## β-NiMn, -1.6% uniaxial strain along [110]
GGA-PBEsol results
wavenumber of the lowest-lying optical phonon at the Brillouin zone centre (negative if imaginary): 254.0 cm-1

## tetragonal TiCu₃Al₂ (P4/mmm, no. 123)
PET-OMat-S (machine-learned potential) results
wavenumber of the lowest-lying optical phonon at the Brillouin zone centre (negative if imaginary): 113.4 cm-1

## D022 VPt3 (I4/mmm), +0.75% uniaxial strain along [110]
PET-OMat-S (machine-learned potential) results
wavenumber of the lowest-lying optical phonon at the Brillouin zone centre (negative if imaginary): 101.9 cm-1

## monoclinic AlSbAs₂ (Cm, no. 8)
PET-OMAD-S (machine-learned potential) results
wavenumber of the lowest-lying optical phonon at the Brillouin zone centre (negative if imaginary): 98.58 cm-1

## Sc2S3 (R-3c), +1.6% biaxial strain in the (11-20) plane, other dimensions held
r²SCAN results
wavenumber of the lowest-lying optical phonon at the Brillouin zone centre (negative if imaginary): 123.4 cm-1
average ε∞: 7.328
mean long-wavelength refractive index: 2.707

## YGa2AlN4 (Pmm2)
r2SCAN+D3(BJ) results
wavenumber of the lowest-lying optical phonon at the Brillouin zone centre (negative if imaginary): 122.8 cm-1
average ε∞: 5.800
mean long-wavelength refractive index: 2.408

## tetragonal BaRuAs (P4/nmm, no. 129), +2% biaxial strain in the (001) plane
PET-OMat-S (machine-learned potential) results
wavenumber of the lowest-lying optical phonon at the Brillouin zone centre (negative if imaginary): 59.16 cm-1

## rhombohedral RhPdO₂ (R3̄m, no. 166), -3% uniaxial strain along [11-20]
PET-OMat-S (machine-learned potential) results
wavenumber of the lowest-lying optical phonon at the Brillouin zone centre (negative if imaginary): 131.8 cm-1

## tetragonal Ca₃Hf₂O₇ (I4/mmm, no. 139)
HSE06 results
wavenumber of the lowest-lying optical phonon at the Brillouin zone centre (negative if imaginary): -144.4 cm-1

## stannite Ag₂ZnSnS₄, +1% biaxial strain in the (110) plane
r²SCAN results
wavenumber of the lowest-lying optical phonon at the Brillouin zone centre (negative if imaginary): 44.52 cm-1

## orthorhombic MoCoRh₅Pb (Pmmm, no. 47), on the lattice of MoCoRh5Ga
GGA-PBEsol results
wavenumber of the lowest-lying optical phonon at the Brillouin zone centre (negative if imaginary): 118.6 cm-1

## Cu2GeSSe2 (Imm2)
r²SCAN results
wavenumber of the lowest-lying optical phonon at the Brillouin zone centre (negative if imaginary): 53.21 cm-1

## rhombohedral CsScC₂S₆ (R3̄, no. 148)
GGA-PBEsol results
wavenumber of the lowest-lying optical phonon at the Brillouin zone centre (negative if imaginary): -44.50 cm-1

## MgAu2SiSe4 (Pmn21)
HSE06 results
wavenumber of the lowest-lying optical phonon at the Brillouin zone centre (negative if imaginary): 23.27 cm-1

## trigonal TeAsI (P3m1, no. 156)
r2SCAN+D3(BJ) results
wavenumber of the lowest-lying optical phonon at the Brillouin zone centre (negative if imaginary): 68.91 cm-1

## trigonal Pd₃AgCu₂ (P3̄m1, no. 164)
MACE-MPA-0 (machine-learned potential) results
wavenumber of the lowest-lying optical phonon at the Brillouin zone centre (negative if imaginary): 46.34 cm-1

## PdPb2 (I4/mcm), on the lattice of PdIn2
HSE06 results
wavenumber of the lowest-lying optical phonon at the Brillouin zone centre (negative if imaginary): 65.38 cm-1

## Sn5Ge4Si (Imm2), at 6 GPa
PET-OMat-S (machine-learned potential) results
wavenumber of the lowest-lying optical phonon at the Brillouin zone centre (negative if imaginary): 19.26 cm-1

## rhombohedral Ta₂V₃Cu (R3̄m, no. 166)
PET-OMat-S (machine-learned potential) results
wavenumber of the lowest-lying optical phonon at the Brillouin zone centre (negative if imaginary): 128.5 cm-1

## RbICl2 (P63/mmc)
PET-OMAD-S+D3(BJ) (machine-learned potential) results
wavenumber of the lowest-lying optical phonon at the Brillouin zone centre (negative if imaginary): -36.79 cm-1

## MoSi2-type Au₂Al (I4/mmm, no. 139), +0.8% uniaxial strain along [110]
r²SCAN results
wavenumber of the lowest-lying optical phonon at the Brillouin zone centre (negative if imaginary): 83.99 cm-1

## CdHgS2 (R3m)
PET-MAD-S 1.6 (machine-learned potential) results
wavenumber of the lowest-lying optical phonon at the Brillouin zone centre (negative if imaginary): 18.72 cm-1

## tetragonal InGa₂P₂As (I4̄m2, no. 119)
GFN1-xTB (tight binding) results
wavenumber of the lowest-lying optical phonon at the Brillouin zone centre (negative if imaginary): 61.68 cm-1

## tetragonal RbCaAs (P4/nmm, no. 129)
GGA-PBEsol results
wavenumber of the lowest-lying optical phonon at the Brillouin zone centre (negative if imaginary): 45.78 cm-1
average ε∞: 5.978
mean long-wavelength refractive index: 2.445

## rhombohedral Cd₂Ga₂O₅ (R3m, no. 160), on the lattice of Cd2In2O5
r²SCAN results
wavenumber of the lowest-lying optical phonon at the Brillouin zone centre (negative if imaginary): -145.2 cm-1

## cubic Mo₆AlGe (Pm3̄, no. 200)
GGA-PBEsol results
wavenumber of the lowest-lying optical phonon at the Brillouin zone centre (negative if imaginary): 144.7 cm-1

## In2NP (P3m1), +1.5% biaxial strain in the (0001) plane, other dimensions held
r²SCAN results
wavenumber of the lowest-lying optical phonon at the Brillouin zone centre (negative if imaginary): 45.05 cm-1

## cubic MgSc₃O (Pm3̄m, no. 221), +3% shear strain between [110] and [001]
HSE12 results
wavenumber of the lowest-lying optical phonon at the Brillouin zone centre (negative if imaginary): 215.1 cm-1

## SrAgIn2Ge (I4mm)
SevenNet-l3i5 (machine-learned potential) results
wavenumber of the lowest-lying optical phonon at the Brillouin zone centre (negative if imaginary): 40.89 cm-1

## tetragonal WMnIrRh (I4̄m2, no. 119)
PET-OMat-S (machine-learned potential) results
remark: not the ground state
wavenumber of the lowest-lying optical phonon at the Brillouin zone centre (negative if imaginary): 123.8 cm-1

## L12 Ni₃Al, +1.2% biaxial strain in the (110) plane
SevenNet-l3i5 (machine-learned potential) results
wavenumber of the lowest-lying optical phonon at the Brillouin zone centre (negative if imaginary): 181.7 cm-1

## orthorhombic VSe₂ (Pbca, no. 61), on the lattice of HfSe2
GGA-PBEsol results
wavenumber of the lowest-lying optical phonon at the Brillouin zone centre (negative if imaginary): -78.61 cm-1